formula  symmetry  functional  shear modulus (Hill average) [GPa]  Young's modulus (Hill average) [GPa]  elastic constant C11 [GPa]  elastic constant C12 [GPa]  elastic constant C13 [GPa]  elastic constant C33 [GPa]
ZrWN₂  P3̄m1  PET-OMat-S (machine-learned potential)  194.3  476.3  478.4  156.7  176.5  661.0